When ordered Sr0.5Ca0.5AuGa (space group P-3m1) (uniaxially strained by +0.75% along [1-100]) is calculated with DFT (r2SCAN), the DOS near E_F (about ±0.2 eV) is 0.497 states/eV per atom, the total energy per atom referenced to zero strain is 0.387 meV atom⁻¹ and the uniaxial stress (tension positive) is 0.786 GPa.

When ordered Mg0.25Hg0.75O (space group I4/mmm) is calculated with TASK, the DOS near E_F (about ±0.2 eV) is 0.073 states/eV per atom.